Computed values

| Compound | Case | Functional | Remark | Solution energy (taking up bixbyite Sc2O3 and giving off monoclinic HfO2) [eV per Sc] | Change in vacuum-level discontinuity on dopant incorporation (surface near the dopants minus remote surface) [eV] |
|---|---|---|---|---|---|
| freestanding (-111)-oriented monoclinic HfO2 (P21/c) thin film with a thickness of 6 cation layers | clean surfaces, 2 Sc substituting for Hf and 1 O vacancy per 44 Å² cell, dopants in the surface cation layer | r2SCAN+rVV10 | not checked against measurements | 0.024 | -0.84 |